{"compound": "ZrPtGe", "space_group": "P63mc", "system": "Sn substituting for Ge, 1 in 12", "method": "DFT (r2SCAN)", "ΔE_sub [eV]": 0.42}